Calculated properties

tetragonal CaCo$_2$B$_2$ [I4/mmm, tetragonal]
functional: a calculation of the electrons' pair interaction (RPA screening on LDA's bands)
screened Coulomb parameter N(E$_F$)⟨W⟩_FS: 0.10